Calculations on a LiO (10-10) (P63/mmc)/AlAs (110) (F-43m) stack with r²SCAN+rVV10 yield a work of separation of 0.20 J/m², a shortest distance across of 2.73 Å and an interface dipole of -0.85 eV. Calculations on P63/m Ti3Se4(10-10) on Pmmn RuB2(001) with r²SCAN+rVV10 yield a work of separation of 2.18 J/m², a shortest distance across of 2.21 Å and a contact potential of 0.06 eV.